Calculated properties

- the reaction SiCl2* → SiCl* + Cl* on Si-terminated Mo3Si(110) precovered with 14.8 F per nm², 1.35 nm² cell: harmonic transition-state theory on RPBE//rev-vdW-DF2 (remark: the surface itself rearranges; the layer rearranges into a lower form than its reference; the layer has a lower arrangement that the search missed; the barrier may be too high, as the path starts above the reactants' lowest state; counts from the reactant's rearranged layer; the top may be too high, as its layer is in a higher form than the reactant's; may include a further rebuilding of the surface; only an estimate, as no saddle converged) lg(k_fwd/s⁻¹) at 200 °C -6.6, lg(k_fwd/s⁻¹) at 300 °C -3.4, lg(k_fwd/s⁻¹) at 400 °C -1.2
- fluorinated bixbyite Y2O3(111), with 3.1 bridging F per nm², after adsorbing 3.1 HF per nm², 1.94 nm² cell: r²SCAN+rVV10 (remark: a rebuilt layer, which a real surface needn't reach) mean net atomic charge (Bader) before modification, surface O that gains 1 added H neighbours -1.46 e, final-state mean Bader charge of surface oxygen bonded to 1 added H -1.35 e, mean d(O–Y) of intact back bonds, pre-modification, surface O receiving 1 added H 2.214 Å, d_bb(O–Y), mean over intact back bonds, after modification, surface O bonded to 1 added H 2.502 Å
- gaseous CClI3, name: chlorotriiodomethane: binary-encounter-Bethe (BEB) theory on G0W0 levels//ωB97X-D3(BJ) (remark: not checked against measurements) electron energy at the ionization cross section maximum 57 eV
- a-InGaZnO (In:Ga:Zn = 1:2:1), O atom (neighbours Ga at 1.83 Å (which has 4 O), Zn at 1.97 Å (5 O), In at 2.05 Å (5 O); 3.6 Å from the defect) at an O vacancy (charge 0; the missing O was bonded to 2 Ga and 2 Zn; nearest metals Ga at 1.3 Å, Zn at 1.8 Å, Zn at 2.0 Å, Ga at 2.4 Å and Ga at 3.2 Å), convolved with a 1 eV broadening function, energies calibrated on the observed peak of ZnO: r²SCAN with a full core hole (remark: such values missed their lab check; a learned potential made the glass; includes a lasting rearrangement of the glass) X-ray absorption onset E_onset at the O K edge (0.25 Mb criterion) 532.21 eV, E_centroid (O K-edge XAS, 528–548 eV) 538.45 eV, O K-edge XANES peak energy (peak 1 of 4) 533.7 eV, O K-edge XAS peak position (peak 2 of 4) 536.8 eV, E_peak (O K-edge absorption, peak 3 of 4) 540.2 eV, O K-edge NEXAFS peak position (4th of 4) 546.2 eV
- amorphous In-Ga-Zn oxide (In:Ga:Zn = 2:1:3), In atom (bonded to 5 O; to 6 O without the defect; 2.29 Å from the defect) at an O vacancy holding one H (charge +1; as H on metal; the missing O was bonded to 2 In and 2 Zn; nearest metals Zn at 2.0 Å, In at 2.3 Å, In at 2.3 Å, Zn at 3.0 Å and Zn at 3.1 Å): HSE06 on r²SCAN geometries (remark: such values missed their lab check, which had only other elements; a learned potential made the glass) ¹¹⁵In quadrupole coupling C_Q (eQV_zz/h) -155 MHz
- α-cristobalite SiO2(101) surface with 4.9 single silanol groups per nm², C atom (in a molecule with no bond to the surface; bonded to H, 2 C and Mo; one of 12 alike) of intact adsorbed Mo(C6H6)2, areal coverage of 0.61 per square nanometer: r²SCAN ΔSCF on r²SCAN+rVV10 geometries (remark: its lab check passed, but had no case like this) C 1s binding energy (referenced to the vacuum level of the adsorbate-free surface, calibrated to one measured line) 290.04 eV
- NH2 adsorbate on a fluorinated wz-ZnO(0001) slab with 5.6 bridging F per nm², adsorbed without dissociation, 0.92/nm²: RPBE-D3//r²SCAN+rVV10 (remark: not checked against measurements; the gap nearly closes, so it's sensitive to the cell and method; the slab has an unscreened polarization field) ΔE_ads (negative means binding) -1.26 eV
- rutile TiO2 with 2 La for Ti and 1 O vacancy in 8 formula units, lowest arrangement found, (101) film clamped to the lattice of MoO2, space group P1: PBEsol (remark: not checked against measurements; the rutile cell is probably only metastable; the rutile cell is partly reconstructed; for one orientation of the dopants; the film keeps a shear from its dopants' order) strain applied to the film plane via the basal-plane lattice parameter (tension positive) -4.26 %, in-plane lattice-mismatch strain via c (negative if compressive) -7.90 %
- I elimination from adsorbed SiH2I2 to adsorbed SiH2I on Si-terminated RhSi(011) (MnP-type, lattice axes b < a < c) carrying 8.8 Cl/nm², lateral cell area: 1.58 nm²: harmonic transition-state theory on RPBE//rev-vdW-DF2 (remark: a lower path may have been missed; any barrier to entering the layer is left out) log10 γ (reaction probability per gas-phase collision with the surface, no blocking by the layer, 300 °C) -26.6
- Ni3Al (Pm-3m, No. 221), one He atom captured by the Ni monovacancy, helium with 4 Al and 8 Ni in its coordination shell: r²SCAN+rVV10 on rescaled r²SCAN geometries (remark: not checked against measurements; run without spin, though r2SCAN would give the crystal moments) E_b of interstitial He to the vacancy (no ZPE, E_b > 0 for attraction) 2.30 eV, trapping energy of interstitial helium at the vacancy (positive if trapping is favourable, including r2SCAN zero-point energy) 2.27 eV
- CH3(ads) on O-precovered Mo(110) with an O areal density of 10.7 × 10^14 cm⁻², lateral cell area: 1.12 nm²: optB88-vdW//rev-vdW-DF2 (remark: the same calculation in rev-vdW-DF2 missed its lab check on clean surfaces; the layer has a lower arrangement that the search missed) binding energy to the surface (negative if bound) -2.28 eV
- a shorted capacitor of polar (Pca21) Hf0.5Zr0.5O2 (001) between RuAl(110) electrodes, 8 cation planes thick, ordered alloy, CsCl-type RuAl strained to fit the film, abrupt single-domain model, polarization counted from cubic fluorite, with 1 O removed for each outermost cation at its top interface, at the top electrode: r²SCAN+rVV10 (remark: this method missed its lab check; includes any change in the interface's bonding) change in electron Schottky barrier height on polarization reversal (P away from minus toward the electrode) 1.16 eV, effective screening length of the electrodes 0.105 Å
- polar orthorhombic (Pca21) Hf0.5Zr0.5O2 with Ti on 12.5% of the cation sites, (001) film at +2% biaxial strain, one quasi-random Hf14Zr14Ti4O64 cell, uniform polarization reversal with oxygen crossing the cation planes, through Pbcm: r²SCAN+rVV10 V/N_cation at the transition state 32.88 Å3, calculated bandgap (at the transition state) 3.09 eV
- Ge (Fd-3m, No. 227), Ge-site Ni at a perfect (undissociated) screw dislocation, Burgers vector 1/2⟨110⟩, line along ⟨110⟩, core structure: glide set, reconstructed with a double period, one defect per 16.1 Å of line: r2SCAN (remark: this method missed its lab check in Si; the clean dislocation would itself be charged) dislocation binding energy of the defect with charge -1, positive if attractive 0.95 eV
- reaction Ru(CH2C(CH)CH2)(CO)3* → Ru(CO)3* + CH2C(CH)CH2* on Ru(0001) precovered with 12.6 O per nm², lateral cell area: 1.59 nm²: r²SCAN+rVV10//rev-vdW-DF2 (remark: this method puts whole depositions too far uphill) reaction energy for separately adsorbed reactants and products -0.99 eV
- O interstitial near the amorphous ZrO2/amorphous Al2O3 interface, 2.7 Å inside amorphous Al2O3 from interface 1, 1×Al + 1×O bonding in charge state +2, 2×Al + 1×Zr in charge state -2: HISS (remark: one site in one model; not converged with the cell's size; its depth differs with its charge; the same calculation in HSE06 missed its lab check) ε(0/-1) − E_VBM, a-ZrO2 2.29 eV, ε(-1/-2) − E_VBM, a-ZrO2 2.23 eV
- scission by aqueous HF2⁻ of the Ge–N bond in a GeF3-NHGe(OH)3 cluster modeling the oxidized surface of germanium nitride, explicit solvation by 3 further H2O, 1 mol dm⁻³ etchant, by an associative mechanism: ωB97M-V/C-PCM//B3LYP-D4 (remark: this method missed its lab check; the change with temperature is unreliable) per-bond log10 TST rate (rate in s⁻¹) for 1 M etchant at T = 80 °C 7.0
- wurtzite AlN (P63mc), Ti on Al's site next to interstitial H, net spin 0 μB at charge +2 and 1 μB at charge +1, in a metastable form at charge +1: r2SCAN (remark: one charge is never the lowest (negative U); the pair isn't bound at some charges; such values missed their lab check) Franck–Condon shift d_FC in charge state +2, from the geometry of charge state +1 0.81 eV, Huang–Rhys factor in charge state +2, starting from the geometry of charge state +1 11, effective harmonic phonon energy of the q = +2 potential energy curve in the +2/+1 configuration coordinate diagram 66 meV, Franck–Condon shift d_FC in charge state +1, from the geometry of charge state +2 0.79 eV, Huang–Rhys factor in charge state +1, starting from the geometry of charge state +2 12, effective harmonic phonon energy of the q = +1 potential energy curve in the +2/+1 configuration coordinate diagram 61 meV
- W(110) with one threefold-site O atom per two top-layer W atoms (2×1 periodicity), C atom (in C3H9Si; bonded to 3 H and Si; one of 3 alike) of reacted SiMe3Cl (split into C3H9Si (on O) and Cl (on W)), areal coverage of 0.88 per square nanometer: RPBE ΔSCF on r²SCAN+rVV10 geometries (remark: its lab check passed, but had no case like this; other products may be lower) C 1s binding energy (referenced to the Fermi level, calibrated to one measured line) 284.23 eV
- amorphous Ga-Zn oxide (Ga:Zn = 1:2), O atom (bonded to 3 Zn; 2.64 Å from the defect) at an O vacancy holding one H (charge -1; as H on metal; the missing O was bonded to 1 Ga and 3 Zn; nearest metals Zn at 1.3 Å, Ga at 1.7 Å, Zn at 2.0 Å, Zn at 2.1 Å and Zn at 3.2 Å): LAK on r²SCAN geometries (remark: such values missed their lab check; a learned potential made the glass; it may ionize in a larger cell; metals trap two of the electrons, and in HSE06 such forms are almost never as stable as charge +1) ¹⁷O QCC (C_Q) 4.60 MHz
- reactant complex of the gas-phase abstraction Ru(CH2CHCHCH2)(PhEt) + Br → Ru(cyclo[C(CHCH3)CHCHCHCHCH])(CH2CHCHCH2) + HBr, doublet; PhEt: ethylbenzene: r²SCAN-D4//ωB97X-D3(BJ) (remark: not checked against measurements) relative enthalpy ΔH at 298 K (isolated reactants taken as zero) -133.3 kJ/mol
- antipolar orthorhombic (Pbca) HfO2 with Ba on 6.25% of the cation sites and compensating vacancies on 3.12% of the O sites, clamped to the polar phase's (111) plane at -2% biaxial strain, in its own lowest orientation, one quasi-random Hf30Ba2O62 cell: PBEsol (remark: not checked against measurements) shortest cell edge in the pseudocubic setting 4.962 Å, median of the three pseudocubic lattice parameters 5.085 Å, maximum pseudocubic lattice parameter 5.238 Å
- N on Si's site with added H near the interface of HfO2 on Si(001), 1.8 Å into the Si from interface 1, the upper (001) face of Si against HfO2: HISS (remark: one site in one model; shallow levels aren't counted; includes a wider rearrangement of the stack; its depth differs with its charge) thermodynamically stable charge state across the entire band gap of Si 0.00 e
- KTaO3 (Pm-3m, No. 221), cubic perovskite structure, stretched along [100] with the remaining stresses relaxed to zero: r2SCAN (remark: past the first instability in r2SCAN) transverse strain along [010] at 1% tensile strain -0.1 %, transverse strain along [010] at 2.5% tensile strain -0.4 %, transverse strain along [010] at 5% tensile strain -0.7 %, transverse strain along [010] at 7.5% tensile strain -1.0 %, transverse strain along [010] at 10% tensile strain -1.3 %, transverse strain along [010] at 12.5% tensile strain -1.5 %
- bilayer of GaSe-type Ga2SSe (Se-Ga-Ga-S from the bottom) on GaSe in AbbA CbbC stacking, atomic planes listed from the bottom, A/B/C for anions, layers strained to share one in-plane unit cell: optB86b-vdW (remark: not checked against measurements) electrostatic potential jump from the vacuum below to the vacuum above -263.5 mV, interlayer shear mode of rigid layers 13.9 cm^-1, wavenumber of the rigid-layer breathing mode 25.1 cm^-1
- gas-phase ion-pair formation e⁻ + Ta(OEt)2 → Ta(OEt)⁺ + OEt⁻ + e⁻: CCSD(T)//ωB97X-D3(BJ) (remark: not checked against measurements; a ground state's spin is unsure) thermochemical reaction threshold ΔE(0 K) 10.36 eV
- homogeneous gas reaction Nb(CH3)3Cl2 + OH → Nb(CH2)(CH3)2Cl2 + H2O (abstraction route): transition-state theory with Eckart tunneling on ωB97M-V//ωB97X-D3(BJ) (remark: not checked against measurements) log₁₀[k_∞(100 °C)/(cm³ molec⁻¹ s⁻¹)] -12.3, log₁₀[k_∞(200 °C)/(cm³ molec⁻¹ s⁻¹)] -12.2, log₁₀[k_∞(300 °C)/(cm³ molec⁻¹ s⁻¹)] -12.2, log₁₀[k_∞(400 °C)/(cm³ molec⁻¹ s⁻¹)] -12.1
- SiH2OC(CH3)(CHC(CH3)(O))* → SiHOC(CH3)(CHC(CH3)(O))* + H* on Rh(100): rev-vdW-DF2 (remark: this method missed its lab check) forward barrier E_a,fwd, referenced to the adsorbed reactant 0.33 eV
- ZnS (F-43m), in tension along [100], other stresses relaxed: r2SCAN lowest vibrational frequency of a small supercell strained 30% in tension (rigid translations removed, imaginary shown as negative) 1.68 THz
- amorphous InGaZnO4 of low density (4.75 g/cm³), In atom (with a share of the trapped electrons; neighbours O at 2.12, 2.17 and 2.22 Å; H at 2.22 Å; nearest metal In at 2.92 Å; 1.65 Å from the defect) at an O vacancy holding one H (charge -1; as H on metal; the missing O was bonded to 3 In; nearest metals In at 1.7 Å, In at 1.7 Å, In at 2.2 Å, Zn at 3.1 Å and Zn at 3.3 Å): HSE06 ΔSCF on r²SCAN geometries (remark: not checked against measurements; a learned potential made the glass; it may ionize in a larger cell; metals trap two of the electrons, and in HSE06 such forms are almost never as stable as charge +1; without the cell's charged background, about 0.2 eV higher per unit of positive charge) ΔE_B(In 3d) with respect to the pristine-film In average -0.83 eV
- β-Ga2O3 (C2/m, No. 12), pair made of a C dopant on an O site and an O vacancy, first O site 4-coordinate by Ga, mean 2.01 Å, second O site 3-coordinate by Ga, mean 1.87 Å, spin-only moments 0 μB (charge +2) and 1 μB (charge +1), charge +1 in a higher-lying local minimum: DD-r²SCAN (remark: one charge is never the lowest (negative U); one vibration describes it poorly; from an extrapolated curve; such barriers missed their lab check, and real ones can be far lower) classical electron trapping barrier from configuration-coordinate potential energy curves, defect charge +2 before capture 0.06 eV, Marcus-theory energy barrier to electron capture, initial charge +2 0.06 eV
- ZB AlN containing 25% yttrium (cation basis), fully relaxed, single Al36Y12N48 SQS: HSE06 on r²SCAN+rVV10 geometries (remark: not checked against measurements) VBM position with the wurtzite VBM as zero, anion-aligned -0.35 eV, ΔE_c relative to wurtzite (anion-aligned) 0.07 eV